First-principles data

initially bare Si(100), with buckled dimers (p(2×2)), after adsorbing 8.5 Br per nm², reaction Br(g) → Br(surface), 1.18 nm² cell
functional: HSE06//r²SCAN+rVV10
remark: r2SCAN+rVV10 missed its lab check on metals; a rebuilt layer, which a real surface needn't reach
average ΔE of reaction over the coverage range from zero to the present coverage: -2.91 eV